Computed values

diamond cubic silicon (space group Fd-3m, cubic), Al substitutional paired with an interstitial O atom, net spin 0 μB at charge +1 and 1 μB at charge 0 by DD-r²SCAN (remark: one charge is never the lowest (negative U)) → (0/+) defect level above the top of the valence band 0.14 eV, (0/+) defect level below the bottom of the conduction band 1.00 eV
wurtzite GaN (space group P63mc), interstitial Fe, net spin 4 μB at charge +2 and 3 μB at charge +1 by HSE06 → (+/2+) defect level above the top of the valence band 1.81 eV, (+/2+) defect level below the bottom of the conduction band 1.40 eV
Al7BN8 (space group Cm), Cd on Al's site, an ordered alloy, on the 4b site with 4 N neighbours at a mean 1.90 Å by DD-RSH-CAM (remark: a charge may not be stable; the carriers may be the host's own; this method missed its lab check) → (3-/-) defect level above the top of the valence band 5.66 eV, (3-/-) defect level below the bottom of the conduction band 0.24 eV
monoclinic hafnium oxide, Si at the Hf position paired with W at the Hf position, net spin 0 μB at charge +2 and 1 μB at charge +1 by r2SCAN (remark: this method missed its lab check) → (+/2+) defect level above the top of the valence band 2.56 eV, (+/2+) defect level below the bottom of the conduction band 2.02 eV